mBEEF gives a (100)-oriented surface of RhCr (Cmmm) (11.4 Å slab) a N(E) within ~0.2 eV of EF of 1.350 states/eV per atom.

DFT (r2SCAN) gives a (110)-oriented surface of Zr2Hf3CN4 (I4mm) (9.1 Å slab) a N(E) within ~0.2 eV of EF of 0.258 states/eV per atom.

HISS gives a (110)-oriented film of Cu8Sb (around 11 angstroms thick, outermost copper swapped out for manganese) a N(E) within ~0.2 eV of EF of 0.297 states/eV per atom, a spin polarisation near the Fermi level of -26.25 % and a largest single-site spin moment (m_max) of 4.352 μB.

DFT (PBEsol) predicts that a (101)-oriented surface of Ag5Au (P4/mmm) (11.2 Å slab) (remark: doubtful) has a N(E) within ~0.2 eV of EF of 0.260 states/eV per atom.

DFT (r2SCAN) predicts that the (001) surface of MoAl2 (Cmcm) (9.2 Å film) has a N(E) within ~0.2 eV of EF of 0.643 states/eV per atom.

DFT (r2SCAN) gives a (11-20)-oriented surface of Ni2MoSi3 (R3m) (3.7 Å slab) a N(E) within ~0.2 eV of EF of 0.577 states/eV per atom.

DFT (PBEsol) predicts that a (010)-oriented surface of Pt2Ru5 (Immm) (9.5 Å slab) has a N(E) within ~0.2 eV of EF of 1.269 states/eV per atom.

hybrid DFT (HSE06) predicts that the (100) surface of Ti8In (I4/mmm) (4.4 Å film) has a N(E) within ~0.2 eV of EF of 0.755 states/eV per atom.

DFT (LDA) gives a (10-11)-oriented surface of Sn3Au2 (R-3c) (11.7 Å slab) a N(E) within ~0.2 eV of EF of 0.468 states/eV per atom.

HSEsol+SOC predicts that Cu2LuSi2 (I4/mmm) has a N(E) within ~0.2 eV of EF of 0.163 states/eV per atom.

PBEsol+SOC predicts that a (100)-oriented surface of CuPrSb2 (P4/nmm) (4.3 Å slab) has a N(E) within ~0.2 eV of EF of 1.972 states/eV per atom, a largest single-site spin moment (m_max) of 2.108 μB and a maximum absolute m_orb over all atomic sites of 1.516 μB.

HSE03 predicts that a (11-20)-oriented surface of AgAu2RhSc4 (R-3m) (9.4 Å slab) has a N(E) within ~0.2 eV of EF of 0.709 states/eV per atom.

DFT (LDA) gives the (010) surface of V3Cr (Immm) (8.3 Å film) a N(E) within ~0.2 eV of EF of 1.311 states/eV per atom.

DFT (PBEsol) gives a (100)-oriented surface of Pt4BaSi4 (I4/m) (12.7 Å slab) (remark: doubtful) a N(E) within ~0.2 eV of EF of 0.368 states/eV per atom.

rVV10 predicts that AlNi4 (I4/m) has a N(E) within ~0.2 eV of EF of 1.364 states/eV per atom.

DFT (PBEsol) gives the (001) surface of Hf2BN (Cmcm) (9.5 Å film) a N(E) within ~0.2 eV of EF of 0.431 states/eV per atom.

DFT (PBEsol) gives the (100) surface of TaNb2Ru5 (Pbam) (13.5 Å film) a N(E) within ~0.2 eV of EF of 0.746 states/eV per atom.

hybrid DFT (HSE06) gives a (101)-oriented film of Al4Rh5Zr (thickness ≈ 9 Å, indices referred to the ordered cell, Ga substituted for the outermost Al) a N(E) within ~0.2 eV of EF of 0.311 states/eV per atom.

DFT (LDA) gives a (11-20)-oriented surface of MoCrCN (P3m1) (4.2 Å slab) a N(E) within ~0.2 eV of EF of 0.595 states/eV per atom.

DFT (r2SCAN) gives a (110)-oriented surface of Al2NiPtCo2 (P4mm) (3.9 Å slab) a N(E) within ~0.2 eV of EF of 0.521 states/eV per atom, a spin polarisation near the Fermi level of -8.30 % and a largest single-site spin moment (m_max) of 1.819 μB.

DFT (r2SCAN) predicts that a (001)-oriented film of GaZn2Ag8 (thickness ≈ 12 Å, indices referred to the ordered cell, Au substituted for the outermost Ag) has a N(E) within ~0.2 eV of EF of 0.333 states/eV per atom.

DFT (r2SCAN) predicts that Hf2GaN (R3m) has a N(E) within ~0.2 eV of EF of 0.326 states/eV per atom and a mean magnitude of the group velocity on the Fermi surface of 5.602 10⁵ m/s.

MS-PBEl gives a (101)-oriented surface of Au4Nb (I4/m) (10.5 Å slab) a N(E) within ~0.2 eV of EF of 0.558 states/eV per atom.

HISS gives a (100)-oriented surface of Ga2Mg4Sr (Cmmm) (4.5 Å slab) (remark: doubtful) a N(E) within ~0.2 eV of EF of 0.468 states/eV per atom.

DFT (PBEsol) gives a (101)-oriented surface of ZnAg4Ca5 (P4/mmm) (7.2 Å slab) a N(E) within ~0.2 eV of EF of 0.626 states/eV per atom.

r2SCAN+SOC gives the (001) surface of Ca3Ir2Zn3 (Cmcm) (22.2 Å film) a N(E) within ~0.2 eV of EF of 0.303 states/eV per atom.

mBEEF predicts that InBa2O4 (I4/mmm) has a N(E) within ~0.2 eV of EF of 1.083 states/eV per atom.

BEEF-vdW gives a (0001)-oriented surface of tricopper silicide (P63/mmc) (8.1 Å slab) a N(E) within ~0.2 eV of EF of 0.268 states/eV per atom.

DFT (PBEsol) gives CuAu (I41/amd) a N(E) within ~0.2 eV of EF of 0.286 states/eV per atom and a mean magnitude of the group velocity on the Fermi surface of 11.17 10⁵ m/s.

DFT (PBEsol) gives the (100) surface of HfPd2Cu (I4/mmm) (5.9 Å film) a N(E) within ~0.2 eV of EF of 1.029 states/eV per atom.

TASK predicts that a (100)-oriented surface of SnPt8 (I4/mmm) (8.4 Å slab) (remark: doubtful) has a N(E) within ~0.2 eV of EF of 1.073 states/eV per atom.

rVV10 predicts that a two-dimensional structure of SnTiS3Se (Cm) (2-layer slab) has a N(E) within ~0.2 eV of EF of 0.231 states/eV per atom.